Computed values

a-In–Ga–Zn–O with cation ratio In:Ga:Zn = 5:1:6, Ga atom (with a share of the trapped electrons; neighbours O at 1.88, 1.91, 2.04 and 2.12 Å; nearest metal In at 2.75 Å; 2.75 Å from the defect) at interstitial H (charge -1; as a hydroxyl; nearest metals Zn at 2.4 Å, Zn at 2.4 Å, Zn at 2.4 Å, Ga at 2.6 Å and In at 2.7 Å) by r²SCAN ΔSCF (remark: not checked against measurements; a learned potential made the glass; it may ionize in a larger cell; metals trap two of the electrons, and in HSE06 such forms are almost never as stable as charge +1; includes a lasting rearrangement of the glass; without the cell's charged background, about 0.2 eV higher per unit of positive charge) -> Ga 2p core-level shift (CLS) from the mean Ga binding energy in the pristine film -1.07 eV
gallium phosphide GaP, complex formed by P-site Te and Ga-site Zn, charge 0, atom: Ga with 3 P at 2.34 Å and 1 Te at 2.61 Å, 2.6 Å from the defect by r²SCAN ΔSCF (remark: such values missed their lab check, which had only other elements; one k-point can split like atoms by about 0.3 eV) -> binding-energy shift of the Ga 2p photoemission peak from its position in the defect-free material 0.21 eV, initial-state term of ΔE_B(Ga 2p) (defective minus perfect crystal) 0.24 eV, final-state term of the Ga 2p CLS (referenced to the defect-free bulk) -0.03 eV
a-In–Ga–Zn–O with cation ratio In:Ga:Zn = 1:2:1, Ga atom (neighbours O at 1.90, 1.91, 1.94 and 2.12 Å; H at 1.58 Å; nearest metal Zn at 2.90 Å; 1.58 Å from the defect) at an O vacancy with one H 3.5 Å away (charge -1; as H on metal; the missing O was bonded to 1 In and 2 Ga; the metals nearest to the vacant site are In at 1.5 Å, Ga at 1.7 Å, In at 2.6 Å, Ga at 2.9 Å and Ga at 3.2 Å) by LAK ΔSCF on r²SCAN geometries (remark: not checked against measurements; a learned potential made the glass; metals trap two of the electrons, and in HSE06 such forms are almost never as stable as charge +1; without the cell's charged background, about 0.2 eV higher per unit of positive charge) -> Ga 2p core-level shift (CLS) from the mean Ga binding energy in the pristine film -0.76 eV
a-In–Ga–Zn–O with cation ratio In:Ga:Zn = 2:1:3, nearest metal to an H on metal at interstitial H (charge -1) by HSE06 ΔSCF on r²SCAN geometries (remark: not checked against measurements; a learned potential made the glass; without the cell's charged background, about 0.2 eV higher per unit of positive charge; some sites include a lasting rearrangement of the glass; most sites probably have a lower form) -> average Ga 2p chemical shift at 5 gallium sites from the mean gallium binding energy in the defect-free film -0.21 eV, min. ΔBE(Ga 2p) (5 Ga sites, vs. mean Ga BE of the defect-free film) -0.45 eV, Ga 2p chemical shift with respect to the average Ga 2p binding energy in the defect-free film, highest of 5 sites where that atom is gallium 0.29 eV, average In 3d chemical shift at 6 indium sites from the mean indium binding energy in the defect-free film -0.16 eV, min. ΔBE(In 3d) (6 In sites, vs. mean In BE of the defect-free film) -0.35 eV, In 3d chemical shift with respect to the average In 3d binding energy in the defect-free film, highest of 6 sites where that atom is indium 0.01 eV
a-InGaO (In:Ga = 1:1), Ga atom (with a share of the trapped electrons; neighbours O at 1.91, 1.93 and 1.94 Å; nearest metal Ga at 2.45 Å; 1.86 Å from the defect) at an O vacancy (charge 0; the missing O was bonded to 3 Ga; nearest metals Ga at 1.4 Å, Ga at 1.9 Å, Ga at 2.3 Å, In at 3.4 Å and Ga at 3.7 Å) by HSE06 ΔSCF on r²SCAN geometries (remark: not checked against measurements; a learned potential made the glass) -> Ga 2p core-level shift (CLS) from the mean Ga binding energy in the pristine film -0.50 eV
a-InGaO (In:Ga = 1:5), Ga atom (with a share of the trapped electrons; neighbours O at 1.89, 1.92 and 2.09 Å; nearest metal In at 2.66 Å; 2.71 Å from the defect) at interstitial H (charge -1; as a hydroxyl; nearest metals Ga at 2.5 Å, In at 2.7 Å, Ga at 2.7 Å, Ga at 2.9 Å and Ga at 2.9 Å) by HSE06 ΔSCF on r²SCAN geometries (remark: not checked against measurements; a learned potential made the glass; metals trap two of the electrons, and in HSE06 such forms are almost never as stable as charge +1; without the cell's charged background, about 0.2 eV higher per unit of positive charge) -> Ga 2p core-level shift (CLS) from the mean Ga binding energy in the pristine film -0.44 eV
amorphous In-Ga-Zn oxide (In:Ga:Zn = 2:1:1), Ga atom (with a share of the trapped electrons; neighbours O at 1.84, 1.96 and 2.04 Å; nearest metal In at 2.66 Å; 1.62 Å from the defect) at an O vacancy with one H 3.4 Å away (charge -1; as H on metal; the missing O was bonded to 3 In and 1 Zn; the metals nearest to the vacant site are Ga at 1.6 Å, In at 1.7 Å, In at 2.4 Å, Zn at 3.0 Å and In at 3.6 Å) by HSE06 ΔSCF on r²SCAN geometries (remark: not checked against measurements; a learned potential made the glass; metals trap two of the electrons, and in HSE06 such forms are almost never as stable as charge +1; without the cell's charged background, about 0.2 eV higher per unit of positive charge) -> Ga 2p core-level shift (CLS) from the mean Ga binding energy in the pristine film -0.33 eV
amorphous In-Ga oxide (In:Ga = 2:1), Ga atom (with a share of the trapped electrons; neighbours O at 1.85, 1.87 and 1.89 Å; nearest metal In at 2.79 Å; 1.69 Å from the defect) at an O vacancy (charge 0; the missing O was bonded to 2 In and 1 Ga; nearest metals In at 1.6 Å, Ga at 1.7 Å, In at 2.6 Å, In at 3.3 Å and In at 3.6 Å) by HSE06 ΔSCF on r²SCAN geometries (remark: not checked against measurements; a learned potential made the glass) -> Ga 2p core-level shift (CLS) from the mean Ga binding energy in the pristine film -0.62 eV
a-In–Ga–Zn–O with cation ratio In:Ga:Zn = 1:3:6, Ga atom (with a share of the trapped electrons; neighbours O at 1.87, 1.89 and 2.01 Å; nearest metal Zn at 2.66 Å; 1.46 Å from the defect) at an O vacancy with one H 2.3 Å away (charge -1; as H on metal; the missing O was bonded to 1 Ga and 3 Zn; the metals nearest to the vacant site are Ga at 1.5 Å, Zn at 1.7 Å, Zn at 1.7 Å, Zn at 2.6 Å and In at 3.4 Å) by LAK ΔSCF on r²SCAN geometries (remark: not checked against measurements; a learned potential made the glass; metals trap two of the electrons, and in HSE06 such forms are almost never as stable as charge +1; without the cell's charged background, about 0.2 eV higher per unit of positive charge) -> Ga 2p core-level shift (CLS) from the mean Ga binding energy in the pristine film -0.42 eV
amorphous In-Ga-Zn oxide (In:Ga:Zn = 1:4:1), Ga atom (with a share of the trapped electrons; neighbours O at 1.86, 1.92 and 1.99 Å; nearest metal Ga at 2.47 Å; 1.73 Å from the defect) at an O vacancy (charge 0; the missing O was bonded to 3 Ga; nearest metals Ga at 1.5 Å, Ga at 1.7 Å, Ga at 2.5 Å, Ga at 3.3 Å and Ga at 3.5 Å) by r²SCAN ΔSCF (remark: not checked against measurements; a learned potential made the glass) -> Ga 2p core-level shift (CLS) from the mean Ga binding energy in the pristine film -0.41 eV
low quartz (SiO2), complex formed by Si-site Ga and an interstitial Cu atom, charge 0, atom: Ga with 4 O at 1.77 to 1.87 Å, part of the defect by r²SCAN ΔSCF (remark: such values missed their lab check, which had only other elements) -> Ga 2p BE shift referenced to the gallium-on-silicon defect with charge -1 1.42 eV, initial-state Ga 2p binding-energy shift with respect to the Ga_Si defect with charge -1 1.47 eV, Ga 2p XPS shift due to final-state effects (referenced to gallium substituting for silicon in the -1 charge state) -0.05 eV
amorphous Al2O3 on amorphous InGaZnO4, Ga atom (bonded to 3 O at 1.80 to 1.94 Å and 1 N at 1.85 Å; bonded to the added N; 0.7 Å into the amorphous InGaZnO4 from the interface) at an O vacancy with 2 N in place of 2 O beside it (charge +2; 0.8 Å into the amorphous InGaZnO4 from the interface) in a stack by r²SCAN ΔSCF on HSE06 geometries (remark: atoms' shifts narrowly missed their lab check; one small model of the interface; includes a wider rearrangement of the stack) -> gallium 2p binding energy minus its average over the interior of the amorphous InGaZnO4 lacking the defect -0.02 eV